Computed values

first activated complex formed as HF splits the silicon–oxygen bond of Si(OSiH₃)₂(OH)-OSiH₃ (a cluster mimicking SiO₂) in aqueous solution, 3 further explicit waters, etchant at 1 mol/L, associative path; at this point: Si-F forms and 2 H transfers; ωB97M-V/SMD//B3LYP-D4; Wiberg bond index (WBI) for the Si-O bond to the departing group 0.62; IAO net charge q(Si) of the central atom 1.89 e; q_IAO(leaving O) -1.03 e; Si-F WBO (bond being formed) 0.25
zinc-blende indium arsenide, silver interstitial (Agᵢ), with the pure elements as reservoirs; rev-vdW-DF2 with HSE06 band edges (remark: a lower state may be missing; not checked against measurements); formation energy (E_F = E_g/2) 0.86 eV; ground-state defect charge for E_F − E_V = E_g/2 1 e